{"compound": "a single Co adatom on Ru(0001) with Mg in a quarter of its top layer", "method": "GGA-PBEsol", "remark": "the added element's arrangement is assumed", "distance to the nearest Ru atom (at the easiest hop's saddle) [Å]": 2.18, "height above the clean surface's outermost atom (at the easiest hop's saddle) [Å]": 1.32, "Bader charge (at the easiest hop's saddle) [e]": -0.15, "magnitude of its Hirshfeld spin moment (at the easiest hop's saddle) [μB]": 1.79}